{"formula": "HfZrS2Se2", "case": "sheet, -2% biaxial strain in its plane", "xc": "PBEsol", "E_vac − E_VBM [eV]": 5.61}
{"formula": "CdMnCl₄", "case": "two-dimensional crystal, uniaxial strain εyy = +2%, y in-plane and ⊥ shortest lattice vector", "xc": "PBE", "E_vac − E_VBM [eV]": 6.48}
{"formula": "BiSb₅Te₉", "case": "two-dimensional crystal, uniaxial strain εyy = +2%, y in-plane and ⊥ shortest lattice vector", "xc": "HSE06@PBE", "E_vac − E_VBM [eV]": 5.30}
{"formula": "MoSe2", "case": "sheet", "xc": "PBE", "E_vac − E_VBM [eV]": 5.32}
{"formula": "ordered W₀.₅Mo₀.₅S₂", "case": "two-dimensional crystal, strained -1.5% along both in-plane axes", "xc": "PBE", "E_vac − E_VBM [eV]": 5.74}
{"formula": "SnAsSe₃", "case": "two-dimensional crystal, uniaxial strain εyy = +4.8%, y in-plane and ⊥ shortest lattice vector", "xc": "HSE03", "E_vac − E_VBM [eV]": 5.48}
{"formula": "Sb₂Se₃", "case": "two-dimensional crystal", "xc": "PBEsol", "E_vac − E_VBM [eV]": 5.17}
{"formula": "ZrSnS4", "case": "sheet, +2.4% uniaxial strain in its plane, at right angles to a shortest lattice vector", "xc": "PBEsol", "E_vac − E_VBM [eV]": 6.49}
{"formula": "HfSe₂", "case": "two-dimensional crystal, same cell size and shape as HfS₂", "xc": "PBE", "E_vac − E_VBM [eV]": 5.20}
{"formula": "ordered Sn₀.₅Ge₀.₅Sb₂Te₄", "case": "two-dimensional crystal", "xc": "r2SCAN", "E_vac − E_VBM [eV]": 4.87}
{"formula": "MoS₂", "case": "two-dimensional crystal, ε = +3% along the shortest lattice translation, zero transverse strain", "xc": "HSE06", "E_vac − E_VBM [eV]": 6.33}
{"formula": "ordered WS₁.₅Se₀.₅", "case": "two-dimensional crystal, strained +2% along both in-plane axes", "xc": "rSCAN", "remark": "doubtful", "E_vac − E_VBM [eV]": 5.92}
{"formula": "BiSb₃Se₂Te₄", "case": "two-dimensional crystal, uniaxial strain εyy = +0.8%, y in-plane and ⊥ shortest lattice vector", "xc": "PBE", "E_vac − E_VBM [eV]": 4.98}
{"formula": "BiSbSeTe₂", "case": "two-dimensional crystal, uniaxial strain εyy = +3.2%, y in-plane and ⊥ shortest lattice vector", "xc": "PBE", "remark": "doubtful", "E_vac − E_VBM [eV]": 5.30}
{"formula": "SnPtSe₄", "case": "two-dimensional crystal, same cell size and shape as SnPtS₄", "xc": "SCAN", "E_vac − E_VBM [eV]": 5.42}
{"formula": "Hf₂ZrS₆", "case": "two-dimensional crystal", "xc": "HSE06@PBE", "E_vac − E_VBM [eV]": 6.87}
{"formula": "WTeSe", "case": "two-dimensional crystal", "xc": "PBE", "remark": "doubtful", "E_vac − E_VBM [eV]": 4.61}
{"formula": "HAlO₂", "case": "two-dimensional crystal, uniaxial strain εyy = +2.4%, y in-plane and ⊥ shortest lattice vector", "xc": "HSEsol", "remark": "doubtful: the run may have ended in a false, metastable or unconverged electronic or spin state", "E_vac − E_VBM [eV]": 7.06}
{"formula": "Ga₆Se₅S", "case": "two-dimensional crystal", "xc": "PBE", "remark": "doubtful", "E_vac − E_VBM [eV]": 5.92}
{"formula": "BiSb3Se3Te3", "case": "sheet, +2.4% biaxial strain in its plane", "xc": "HSE06@PBE", "remark": "doubtful", "E_vac − E_VBM [eV]": 5.29}
{"formula": "ZrSeTe", "case": "two-dimensional crystal, strained +2% along both in-plane axes", "xc": "PBE", "E_vac − E_VBM [eV]": 4.87}
{"formula": "Bi₂OS₂", "case": "two-dimensional crystal", "xc": "PBEsol", "E_vac − E_VBM [eV]": 5.09}
{"formula": "BiSb3Se6", "case": "sheet", "xc": "PBEsol", "E_vac − E_VBM [eV]": 5.49}
{"formula": "LiBr", "case": "sheet, +3.2% biaxial strain in its plane", "xc": "HSE06@PBE", "E_vac − E_VBM [eV]": 8.02}